compound; space group; method; formation energy [eV per atom]
Sr2Cu2ThSe5; C2/m; r²SCAN+rVV10; -1.62
LiCdCl3; P21/m; r²SCAN+rVV10; -1.69